Calculated properties

Compound  Space group  System  Theory  Remark  Quadrupole coupling eQVzz/h of ⁶⁹Ga [MHz]
wurtzite GaN  P63mc  As on N's site next to Fe on Ga's site, charge +1, spin 2, about C3v symmetry, nucleus: Ga with 4 N at 1.92 to 1.98 Å, 2.85 Å from the atom with the most spin, mean of 3 alike  DD-PBE0 on HSE06 geometries  may be spin-contaminated; the sign means little, as η is near 1  14.7